First-principles data

Formula	Symmetry	Functional	Mean atomic volume [Å³ per atom]
SrH2S2	P-3m1	r2SCAN+D4	21.9
BaCaZnTe3	Cmcm	DFT-PBEsol	31.9